Calculated properties

compound, case, theory, remark, result
amorphous GaZnO_x (Ga/Zn = 5/1), "O atom (neighbours Ga at 1.94 Å (which has 3 O), Zn at 2.01 Å (4 O), Ga at 2.03 Å (4 O), Ga at 2.05 Å (5 O); 2.3 Å from the defect) at an O vacancy (charge 0; the missing O was bonded to 3 Ga; nearest metals Ga at 1.5 Å, Ga at 1.6 Å, Ga at 2.1 Å, Ga at 3.6 Å and Ga at 3.7 Å), 1 eV broadening, energy scale calibrated to ZnO's measured peak", LAK with a full core hole on r2SCAN geometries, such values missed their lab check; a learned potential made the glass, oxygen K-edge XAS onset (0.25 Mb cross-section threshold) 532.11 eV; centre of gravity of the oxygen K-edge X-ray absorption spectrum over 528–548 eV 538.90 eV; oxygen K-edge absorption peak energy (1st of 5 peaks) 534.9 eV; hν at the 2nd of 5 O K-edge absorption maxima 537.2 eV; energy position of peak 3 of 5 in the O K-edge absorption spectrum 539.8 eV; O K-edge XAS peak position (4th of 5 peaks) 542.0 eV
"amorphous mixed oxide of indium, gallium and zinc in the atomic proportions 1:4:1", "O atom (neighbours Zn at 1.89 Å (which has 4 O), In at 2.01 Å (5 O), In at 2.12 Å (6 O)), defect-free, quenched sample 5, 1 eV broadening, energy scale calibrated to ZnO's measured peak", r2SCAN with half a core hole, such values missed their lab check; a learned potential made the glass, oxygen K-edge XAS onset (0.25 Mb cross-section threshold) 531.29 eV; centre of gravity of the oxygen K-edge X-ray absorption spectrum over 528–548 eV 538.62 eV; oxygen K-edge absorption peak energy (1st of 4 peaks) 533.4 eV; hν at the 2nd of 4 O K-edge absorption maxima 538.1 eV; energy position of peak 3 of 4 in the O K-edge absorption spectrum 541.3 eV; O K-edge XAS peak position (4th of 4 peaks) 546.6 eV
low-density a-InGaZnO4 (ρ = 5.24 g/cm³), "O atom (neighbours Ga at 1.83 Å (which has 4 O), Zn at 1.93 Å (4 O), Zn at 1.95 Å (4 O)), defect-free, quenched sample 8, 1 eV broadening, energy scale calibrated to ZnO's measured peak", LAK with a full core hole on r2SCAN geometries, such values missed their lab check; a learned potential made the glass, oxygen K-edge XAS onset (0.25 Mb cross-section threshold) 532.19 eV; centre of gravity of the oxygen K-edge X-ray absorption spectrum over 528–548 eV 538.51 eV; oxygen K-edge absorption peak energy (1st of 2 peaks) 534.6 eV; hν at the 2nd of 2 O K-edge absorption maxima 546.0 eV
"amorphous mixed oxide of indium, gallium and zinc in the atomic proportions 2:1:1", "O atom (neighbours Ga at 1.86 Å (which has 4 O), In at 2.25 Å (4 O), Zn at 2.25 Å (4 O), In at 2.29 Å (6 O); 2.45 Å from the defect) at an O vacancy (charge 0; the missing O was bonded to 1 In, 1 Ga and 1 Zn; nearest metals Ga at 1.5 Å, In at 1.7 Å, Zn at 2.0 Å, Ga at 3.1 Å and Zn at 3.5 Å), 1 eV broadening, energy scale calibrated to ZnO's measured peak", r2SCAN with a full core hole, such values missed their lab check; a learned potential made the glass, oxygen K-edge XAS onset (0.25 Mb cross-section threshold) 531.85 eV; centre of gravity of the oxygen K-edge X-ray absorption spectrum over 528–548 eV 538.19 eV; oxygen K-edge absorption peak energy (1st of 2 peaks) 533.7 eV; hν at the 2nd of 2 O K-edge absorption maxima 535.3 eV
"amorphous mixed oxide of indium, gallium and zinc in the atomic proportions 3:2:1", "O atom (neighbours Ga at 1.83 Å (which has 4 O), Zn at 2.13 Å (6 O), In at 2.23 Å (5 O), In at 2.29 Å (6 O)), defect-free, quenched sample 5, 1 eV broadening, energy scale calibrated to ZnO's measured peak", r2SCAN with a full core hole, such values missed their lab check; a learned potential made the glass, oxygen K-edge XAS onset (0.25 Mb cross-section threshold) 532.05 eV; centre of gravity of the oxygen K-edge X-ray absorption spectrum over 528–548 eV 538.31 eV; oxygen K-edge absorption peak energy (1st of 3 peaks) 533.8 eV; hν at the 2nd of 3 O K-edge absorption maxima 535.2 eV; energy position of peak 3 of 3 in the O K-edge absorption spectrum 536.7 eV